DFT results

Within DFT (r2SCAN), interstitial H in α-quartz SiO2 (P3221) (charge +1, C1 symmetry, local vibrational mode: the highest of 2, mainly a stretch of O-H) (remark: may depend on the cell's size and k-points; rough, as the stretch pulls hard on its neighbours) is found to have a H→D isotope shift of the defect's harmonic vibrational frequency of -861.4 cm-1, a ν(H)/ν(D) (harmonic, H → D at the defect) of 1.371 and a ¹⁶O → ¹⁸O isotope shift of the harmonic frequency for an O atom 1.00 Å from the defect H atom of -10.8 cm-1.